DFT results

Ag₃AuTe₂ (No. 155); DFT (r2SCAN) (remark: without LO-TO splitting); highest phonon wavenumber at q = 0 (without LO–TO splitting): 196 cm-1
K₂MgCdP₂ (No. 115), lattice parameters set to K₂MgCdAs₂ values; r2SCANh; calculated E_gap: 1.69 eV
NbRu₃Si₄ (No. 146); HISS; average volume per atom: 13.3 A^3/atom
Fe₅Al₄Si (No. 123); hybrid DFT (HSE06) (remark: doubtful: the cell isn't fully relaxed); average volume per atom: 12.6 A^3/atom
PtAu (R-3m); DFT (PBEsol) (remark: without LO-TO splitting); highest phonon wavenumber at q = 0 (without LO–TO splitting): 177 cm-1
ZrTiSnS₆ (No. 156); r2SCAN+D3(BJ); lattice parameter along the a axis: 3.588 Å; c-axis lattice parameter: 17.46 Å; ρ: 3.838 g/cm3; average distance from each atom to its closest neighbor: 2.519 Å; shortest Zr–neighbor distance in the first coordination shell: 2.545 Å; largest Zr–ligand distance in the first coordination shell: 2.545 Å
OsO₄ (No. 121), at 4 gigapascals; rVV10; calculated E_gap: 2.82 eV
Ir₂PtCuAl₂ (No. 5); DFT (r2SCAN); average volume per atom: 13.8 A^3/atom
Be2SeTe (P-4m2); MACE-MPA-0 (machine-learned potential); average volume per atom: 20.3 A^3/atom
WRu₂Co (No. 123); DFT (r2SCAN); ab-plane ρ × λ: 6.932 10⁻¹⁶ Ω m²; ρλ product along [001]: 8.905 10⁻¹⁶ Ω m²
ordered Mg₀.₂₅Cd₀.₇₅S (No. 115); DFT (r2SCAN); heat of formation: -1.03 eV/atom
K₆Au₂IBr₃ (No. 5); PET-MAD-S 1.6+D3(BJ) (machine-learned potential); heat of formation: -1.45 eV/atom
Ta₃Ir (No. 223), lattice parameters set to Mo₃Ir values; DFT (PBEsol); lowest q = 0 optical phonon frequency ν_opt (minus sign if imaginary): 110.8 cm-1
Fe3Ga (Immm); DFT (LDA); calculated E_gap: 0.00 eV
Heusler TaNi₂Al, (001) in-plane biaxial strain of +1%; hybrid DFT (HSE06); near-Fermi-level density of states (DOS, window half-width ≈ 0.2 eV): 0.365 states/eV per atom; mean Fermi velocity ⟨vF⟩: 5.244 10⁵ m/s; strain energy: 1.268 meV per atom; average in-plane stress (tensile positive): 1.716 GPa
Ta₄Mo (No. 166); EAM (force field); average volume per atom: 17.5 A^3/atom
CaScZn₄ (No. 47), (001) in-plane biaxial strain of -1%; hybrid DFT (HSE06); near-Fermi-level density of states (DOS, window half-width ≈ 0.2 eV): 0.415 states/eV per atom; strain energy: 1.460 meV per atom; average in-plane stress (tensile positive): -1.281 GPa
Mo₂NiGa (No. 216), lattice parameters set to Fe₂NiGa values; r2SCAN+rVV10; calculated E_gap: 0.00 eV
ScGe (No. 63), [001]–[100] shear strain: +1.5%; HISS; lowest q = 0 optical phonon frequency ν_opt (minus sign if imaginary): 119.2 cm-1
Cs₂GeS₃ (No. 12); DFT (r2SCAN); heat of formation: -1.17 eV/atom
TaNbAsBi (Pmm2); SCAN (remark: doubtful: it includes the strain energy of another functional's geometry); heat of formation: -0.07 eV/atom
Cs₂SeCl₄Br₂ (No. 139), (001) in-plane biaxial strain of -3%; DFT (r2SCAN); average volume per atom: 31.8 A^3/atom
NaAuTe (No. 216); DFT (r2SCAN); ρ: 7.446 g/cm3; average distance from each atom to its closest neighbor: 2.931 Å; lattice parameter along the a axis: 6.768 Å; mean bond length between the Au site and its 4 nearest neighbours: 2.931 Å
Zn₄Cu (No. 139); DFT (PBEsol) (remark: without LO-TO splitting); highest phonon wavenumber at q = 0 (without LO–TO splitting): 204 cm-1